Simulation summary

* (001)-oriented Li₂AuSn₂ surface in #141, 4.9 Å thick film: DFT (r2SCAN) (remark: doubtful) mean density of states in a window of roughly ±0.2 eV centred on EF 0.589 states/eV per atom